Calculated properties

ZnPbSeTe in #156 was studied in PBE, where its electron effective mass equals 0.40 m_e. PbTiO3 in #221 was studied in LDA (remark: doubtful), where its electron effective mass equals 0.62 m_e. NaBiO3 in #12 was studied in LAK, where its electron effective mass equals 0.37 m_e. Within PBEsol+U, CuAlAsCl in R3m (+2.4% biaxial strain in the (0001) plane) is found to have an electron effective mass of 0.19 m_e. ordered Sc0.4In0.4Ga0.2N in #160 was studied in r²SCAN, where its electron effective mass equals 0.41 m_e. Within r2SCAN+D3(BJ)-ATM, ScInSiGeO7 in #1 (+1.2% biaxial strain parallel to (001)) is found to have an electron effective mass of 0.44 m_e. WMo3S8 in Pmm2 was studied in PBE+D3(BJ) (remark: doubtful), where its electron effective mass equals 0.69 m_e. SrPbZrTiO6 in Pmm2 (-3% uniaxial strain along [001]) was studied in SCAN (remark: doubtful), where its electron effective mass equals 0.84 m_e.